Calculated properties

Calculations on gaseous Al(OMe) (name: methoxoaluminium) with binary-encounter-Bethe (BEB) theory on G0W0 levels//ωB97X-D3(BJ) (remark: not checked against measurements) yield an electron energy at the peak of the ionisation cross section of 66 eV. With binary-encounter-Bethe (BEB) theory on G0W0 levels//ωB97X-D3(BJ), we obtain for gaseous (CH2SiH2)2 (name: 1,3-disilacyclobutane) (remark: not checked against measurements) an electron energy at the peak of the ionisation cross section of 64 eV. With binary-encounter-Bethe (BEB) theory on G0W0 levels//ωB97X-D3(BJ), we obtain for gaseous BH3(AsH3) (name: (arsine)trihydridoboron) (remark: not checked against measurements) an electron energy at the peak of the ionisation cross section of 61 eV. With binary-encounter-Bethe (BEB) theory on G0W0 levels//ωB97X-D3(BJ), we obtain for gaseous TeBr2 (name: tellurium dibromide) (remark: not checked against measurements) an electron energy at the peak of the ionisation cross section of 56 eV.